According to r²SCAN ΔSCF on r²SCAN+rVV10 geometries, a surface Y atom (bonded to 5 O and F; 1.2 Å below the surface's top heavy atom; one of 7 alike) of fluorinated bixbyite Y2O3(111), with 3.1 bridging F per nm² (remark: its lab check passed, but had no case like this; its calibration, in a metal, may not carry over; less sure for a transition metal in a compound) has a core-level Y 3d5/2 binding energy (from the vacuum level, calibrated to one measured line) of 161.37 eV.